[r2SCAN+rVV10] Au(111) (Fm-3m)/TiAl(101) (P4/mmm) junction: work of interfacial separation = 3.41 J/m2, shortest interatomic distance across the interface = 2.72 angstrom, work function of Au minus that of TiAl = 0.98 eV